α-cristobalite SiO$_2$(101) slab bearing 4.9 single silanols (≡Si-OH) per square nanometer of surface, band of the Si-O stretch of OH bonded to Si (mixed with the bend of OH bonded to Si; motion of the slab's own bonds; 8 modes per cell) at the reacting site before the step O-H* + MoCl5 → O-MoCl4* + HCl, cell area 1.6 nm² | rev-vdW-DF2 (remark: not checked against measurements) | infrared intensity (per cell, field normal to the surface): 530 km/mol
clean Si(001)-2×1, band of the wag of NH2 bonded to Si (one mode per cell) at the reacting site after the step NH3(g) → NH2* + H* (at the two atoms of one dimer (bare Si and bare Si)), 2.4 nm² cell | r²SCAN+rVV10 (remark: not checked against measurements; the product may have lower forms) | infrared intensity (per cell, field normal to the surface): 0.0 km/mol
(0001)-oriented β-Si$_3$N$_4$ with 6.0 NH$_2$ and 6.0 NH surface species per nm², band of the rock of NH2 bonded to Si (3 modes per cell) at the reacting site before the step N-H* + HfCp(NMe2)3 → N-Hf(C5H5)(NMe2)2* + HNMe2, cell area 1.5 nm² | PBEsol (remark: not checked against measurements; rough, from few k-points) | infrared intensity (per cell, summed over both in-plane directions): 370 km/mol